First-principles data

Task: estimate the r2SCAN meta-GGA result for an H atom (neighbours Ga at 1.62 Å (which has 3 O), In at 2.29 Å (5 O); nearest O at 2.75 and 2.79 Å) at an O vacancy holding two H (charge +2; as one H on metal and a hydroxyl; the missing O was bonded to 2 In and 1 Ga; nearest metals Ga at 1.8 Å, In at 2.3 Å, In at 2.4 Å, Ga at 3.2 Å and In at 3.4 Å) in a-InGaZnO₄ (low density, 5.24 g/cc) (remark: such values missed their lab check, which had only other elements; a learned potential made the glass).
Answer: ²H quadrupole coupling constant C_Q 0.065 MHz and EFG asymmetry parameter η 0.07